Computed values

Within r²SCAN molecular dynamics, the recoil ejection of Mg from the surface of initially bare MgO(100), with O replaced by 2 Cl at 0.7 per nm² (kick along the outward normal to the Mg atom, which has 4 Mg-O and 1 Mg-Cl bonds to the surface and lies 2.45 Å below the highest atom, 1.41 nm² cell at 0 K, one trajectory after a recoil of 12.66 eV) is found to have an E⊥(Mg) at t = 5.43 fs of 11.87 eV, an E⊥(Mg) at t = 11.16 fs of 10.11 eV, an E⊥(Mg) at t = 16.38 fs of 8.23 eV, an E⊥(Mg) at t = 23.49 fs of 5.84 eV, an E⊥(Mg) at t = 32.1 fs of 3.84 eV and an E⊥(Mg) at t = 40.68 fs of 2.87 eV.